{"formula": "Rh₂LiAs", "sg": "Fm-3m, #225", "xc": "BLYP", "volume [Å³ per atom]": 14}
{"formula": "VHfTi₂Ge₄Si₄", "sg": "C222, #21", "xc": "DFT (PBE)", "volume [Å³ per atom]": 15}
{"formula": "ZnMg₂O₃", "sg": "P-3m1, #164", "xc": "MACE-MPA-0 (machine-learned potential)", "volume [Å³ per atom]": 10}
{"formula": "Bi₂Sb₂S₃Te₃", "sg": "Cm, #8", "xc": "PBE+D3(BJ)", "volume [Å³ per atom]": 29}